Calculated properties

Calculations on the TiC(100)-supported Al_4 cluster (bare support) (lowest-energy geometry found, no chemical reaction with the support) with RPBE (remark: the same calculation in r2SCAN+rVV10 missed its lab check) yield an energy gain per atom on clustering of isolated adatoms (positive if clustering is favourable) of 0.78 eV, a dissociation energy for loss of one atom as an isolated adatom of 1.87 eV, a formation energy per atom with respect to bulk metal of 0.12 eV, a per-atom atomisation energy of the adsorbed cluster into gas-phase atoms, leaving the clean slab of 3.04 eV and an energy cost of dividing into two surface-bound clusters with 2 and 2 atoms of 2.40 eV.
Calculations on an O atom (bonded to 2 Ga and 1 Zn; 3.74 Å from the defect) at interstitial H (charge -1; as a hydroxyl; nearest metals Ga at 2.4 Å, Ga at 2.4 Å, Ga at 2.6 Å, Ga at 2.9 Å and Ga at 3.0 Å) in amorphous Ga-Zn oxide (Ga:Zn = 2:1) with HSE06 on r2SCAN geometries (remark: such values missed their lab check; a learned potential made the glass; metals trap two of the electrons; includes a lasting rearrangement of the glass) yield a NQCC C_Q for ¹⁷O of 5.87 MHz.
Calculations on [Ge(OH)₆]2- + C₄H₆O₅ = [Ge(C₄H₃O₅)(OH)₃]2- + 3 H₂O (aqueous) (ligand, in any protonation state: L-malate) with PBE0-D3(BJ)/SMD//B3LYP-D4 with 12 explicit outer waters (remark: not checked against measurements, and ωB97M-V/SMD's mean absolute error on binding constants is 2.5 log units) yield a log10(K_eq) at T = 25 °C of 18.4.
Calculations on an O atom (bonded to 3 Ga; 2.85 Å from the defect) at interstitial H (charge -1; as a hydroxyl; nearest metals Ga at 2.4 Å, Ga at 2.6 Å, Ga at 2.8 Å, Ga at 2.8 Å and Ga at 2.9 Å) in amorphous form of Ga₂O₃ with r2SCAN (remark: not checked against measurements; a learned potential made the glass; metals trap two of the electrons; without the cell's charged background, about 0.2 eV higher per unit of positive charge; with the core hole its sign may differ) yield a ΔE_B(O 1s, initial state) with respect to the pristine-film O average of 0.04 eV and an O 1s binding energy shift in the initial-state approximation, relative to the same atom without the defect of -0.05 eV.
With rev-vdW-DF2, we obtain for H2 adsorbed on Al/Rh-terminated RhAl(110) precovered with 8.9 CH3 per nm² (1.01 nm² cell) (remark: this method missed its lab check on clean surfaces) a binding energy to the surface (negative if bound) of -0.06 eV.
With r2SCAN molecular dynamics, we obtain for the recoil ejection of ZnF from the surface of rearranged form of fluorinated wurtzite ZnO(10-10), with F (kick along the outward normal to the group ZnF as a whole with ligands that it shared with its neighbours, which has 3 Zn-F, 1 Zn-O and 1 F-Zn bonds to the surface and whose Zn lies 1.34 Å below the highest atom, 1.34 nm² cell at 0 K, one trajectory after a recoil of 6.119 eV, the departing fragment being the kicked atoms with any ligands that hung on them, less any that have broken away) (remark: may be off, as the trajectory didn't conserve energy well) a height gained by the departing fragment at t = 15.28 fs of 0.55 Å, a height gained by the departing fragment at t = 32.36 fs of 1.05 Å, a height gained by the departing fragment at t = 53.36 fs of 1.57 Å, a height gained by the departing fragment at t = 74.36 fs of 2.01 Å, a height gained by the departing fragment at t = 104.36 fs of 2.54 Å and a height gained by the departing fragment at t = 146.36 fs of 3.02 Å.
Calculations on an O atom (bonded to 2 In and 1 Zn; 3.13 Å from the defect) at interstitial H (charge -1; as H on metal; nearest metals In at 1.9 Å, In at 1.9 Å, Ga at 3.2 Å, Ga at 3.3 Å and Ga at 3.3 Å) in amorphous In-Ga-Zn-O (In:Ga:Zn = 3:1:1) with HSE06 on r2SCAN geometries (remark: such values missed their lab check; a learned potential made the glass; usually not the lowest form at this charge) yield a NQCC C_Q for ¹⁷O of 5.24 MHz.
With r2SCAN+rVV10, we obtain for one H atom on free-standing graphene with a trivacancy (remark: barely checked against measurements) an E_ads at the preferred site (vs. isolated atom, > 0 if bound) of 4.92 eV, an E_ads(½ H₂) at the deepest site of -2.59 eV and a ΔE vs a pristine-sheet adatom (deepest site) of -4.07 eV.
Calculations on gaseous PO(OH)2 (name: dihydroxooxophosphorus) with G0W0@ωB97X-D3(BJ)//ωB97X-D3(BJ) (remark: not checked against measurements) yield an electron binding energy of occupied level 1, numbered downward from the highest with degenerate levels taken together of 9.7 eV, an electron binding energy of occupied level 2, numbered downward from the highest with degenerate levels taken together of 12.0 eV, an electron binding energy of occupied level 3, numbered downward from the highest with degenerate levels taken together of 12.6 eV, an electron binding energy of occupied level 4, numbered downward from the highest with degenerate levels taken together of 13.5 eV, an electron binding energy of occupied level 5, numbered downward from the highest with degenerate levels taken together of 13.9 eV and an electron binding energy of occupied level 6, numbered downward from the highest with degenerate levels taken together of 14.5 eV.
Calculations on wurtzite Al₀.₇₅Sc₀.₂₅N carrying Si on the cation sublattice at 8.33% site occupancy and C on the anion sublattice at 8.33% site occupancy (zero stress, single Al₃₂Sc₁₂Si₄C₄N₄₄ SQS, homogeneous polarization switching via the nonpolar h-BN-like phase) with PBEsol (remark: not checked against measurements) yield a switching barrier E_b of 133.3 meV per formula unit, an energy of the switched state relative to the initial state, with the dopant sites unchanged of 42.5 meV per formula unit and a spontaneous polarisation along c, taken as half the switched charge of 116.7 μC/cm2.
Calculations on the reaction Ir(MeCp)(chd)* → Ir(cyclo[C(CH2)CHCHCHCH])(chd)* + H* on Ir(211) precovered with 1.6 (MeCp) per nm² (1.82 nm² cell, chd: 1,3-cyclohexadiene) with r2SCAN+rVV10//rev-vdW-DF2 (remark: the same calculation in rev-vdW-DF2 missed its lab check on clean surfaces' barriers; an adsorbate's ring lies on the surface, and has nearly left its metal) yield an intrinsic activation energy of the surface step, from the adsorbed reactant of 1.05 eV.
Calculations on Ge on Si's site near the interface of SiO2 on Si0.75Ge0.25(110) strained to Si (at a depth of 1.1 Å in amorphous SiO₂ from interface 1, 4-fold coordinated by O) with r2SCAN (remark: one site in one model; shallow levels aren't counted) yield a lowest-energy charge state over the entire Si₀.₇₅Ge₀.₂₅ bandgap of 0.00 e.
Calculations on B-site C complexed with B-site C in cubic boron nitride (charge -1, spin 1/2, about C1 symmetry, nucleus: B with 4 N at 1.53 to 1.56 Å, 2.5 Å from the atom with the most spin) with DD-PBE0 on HSE06 geometries (remark: this charge is never the stable one) yield a ¹¹B Fermi contact term A_iso of 16.7 MHz, an axial part b of the boron-11 hyperfine tensor (where A∥ = a + 2b) of 1.73 MHz and a spin-up minus spin-down electron count in the atom's Voronoi cell of 0.013 electrons.
With transition-state theory on RPBE with r2SCAN+rVV10's prefactor, we obtain for the Co monomer at an A step (square microfacet) on Ag(111) (remark: the same calculation in r2SCAN+rVV10 missed its lab check on barriers; the prefactor is assumed, and may be tenfold off; only a scale, as the barrier is under 3 kT) a step-down rate per path via exchange with a step-edge atom at 400 °C of 1.3e+11 s⁻¹.
Calculations on a free-standing (100) film of 8 cation layers cut from tetragonal (P42/nmc) Hf0.5Zr0.5O2 (indexed on a 3.6 × 3.6 × 5.2 Å cell, Hf and Zr in alternate planes, with 1 × (3 O replaced by 2 N) on each face per 37 Å² cell) with PBEsol on r2SCAN+rVV10 geometries (remark: not checked against measurements; the bare film is only metastable; it may have no barrier to the lower form; only metastable) yield a reaction energy per 3 O replaced by 2 N in the bare film, consuming NH₃ and releasing H₂O (negative if favorable) of 3.916 eV.
Calculations on S at a substitutional site complexed with a C self-interstitial in diamond (carbon) (charge +2, C1 symmetry, atom: the defect's C, with 3 C and 1 S as neighbours) with r2SCAN yield a largest eigenvalue of the on-site force-constant matrix (all other atoms held fixed) of 93.3 eV/Å², an on-site IFC (intermediate axis, other atoms fixed) of 47.0 eV/Å² and an on-site force constant along the softest direction (all other atoms fixed) of 31.1 eV/Å².
Calculations on In-site Ag in cubic indium sesquioxide (charge -1, spin 1/2, on the In site with 6 O at a mean 2.19 Å, about C2 symmetry, nucleus: O with 3 In at 2.13 to 2.18 Å and 1 Ag at 2.29 Å, 2.29 Å from the atom with the most spin, mean of 2 alike) with HSE06 yield a p contribution to the site's PAW-sphere spin magnetisation of 0.087 electrons.
With RPBE ΔSCF on r2SCAN+rVV10 geometries, we obtain for an F atom (in F5W; bonded to W; F-W 1.83 Å; one of 2 alike) of the adsorbed product of the step WF6 → WF5* + F* on O-precovered Ru(0001) (0.25 ML, hcp sites, 2×2) (adsorption density 0.99 nm⁻²) (remark: not checked against measurements; the product may have lower forms) a ΔBE(F 1s) vs. F bonded to W in WF₆(g) (adsorbate-free surface work function Φ added) of -3.22 eV.
With r2SCAN+rVV10, we obtain for a Ti atom (in Cl3Ti; bonded to 3 Cl, and to 3 O of the surface) of the adsorbed product of the step O-H* + TiCl4 → O-TiCl3* + HCl on hydroxylated hexagonal La₂O₃(0001) with a surface OH concentration of 10.0 × 10¹⁴ cm⁻² (adsorption density 0.83 nm⁻²) (remark: one of several forms of this termination; the surface is metastable, as it has a lower form; the product may have lower forms) a shortest Ti–Cl bond length of 2.37 Å, a largest bond length d(Ti–Cl) of 2.40 Å, a distance from Ti to the nearest surface O atom of 1.77 Å, a d_max(Ti–O) to the surface of 2.08 Å and a Δz above the uppermost heavy atom of the adsorbate-free surface of 0.7 Å.
With r2SCAN+rVV10, we obtain for cleavage on the (10-10) plane of hafnium disulphide [P-3m1] (1T, fracture plane between atomic planes 1.05 Å apart, S termination on both cleaved faces) (remark: not checked against measurements; may depend on the slab's thickness) a relaxed work of separation W_sep in the 1×1 surface cell (both surfaces combined) of 1.727 J m-2.
Calculations on C on O's site next to Ti on Zr's site in monoclinic ZrO2 [P21/c] (charge -1, spin 1/2, on the O site with 4 Zr at a mean 2.21 Å, about C1 symmetry, nucleus: Zr with 6 O at 2.04 to 2.32 Å and 1 C at 2.26 Å, 2.26 Å from the atom with the most spin) with PBEsol on HSE06 geometries (remark: not checked against measurements; this charge is never the stable one) yield a ⁹¹Zr quadrupole coupling constant C_Q of -25.3 MHz.
With HISS, we obtain for H_i point defect near the interface of a-Al₂O₃ on a-SiO₂ (depth of 3.0 Å in amorphous Al₂O₃ from interface 1, 1 O neighbor(s) in charge state +1, 2 Al neighbor(s) in charge state -1) (remark: one site in one model; includes a wider rearrangement of the stack; the H stays a proton, with its electrons on the stack's own atoms; its depth differs with its charge; the same calculation in HSE06 missed its lab check) a defect effective U parameter centered on charge state 0 of -1.84 eV.
Calculations on the reaction Hf* + 4 F* + H2O(g) → Hf vacancy + HfF3(OH)(g) + HF(g) at a top Hf atom (originally bonded to 6 F) on HfF4(100) (1.52 nm² cell) with r2SCAN+rVV10 (remark: this method missed its lab check on which materials etch) yield an overall ΔE per removed atom of 4.14 eV.
With PBEsol on r2SCAN+rVV10 geometries, we obtain for a freestanding (10-10)-oriented film of wurtzite ZnO (P63mc, 6 cation layers thick) (1 Be_Zn in a bare 2×1 cell of 34 Å², dopants in the first cation layer) (remark: the same calculation in r2SCAN+rVV10 missed its lab check) a segregation energy per Be atom from the film center, negative if favored of -0.235 eV per Be.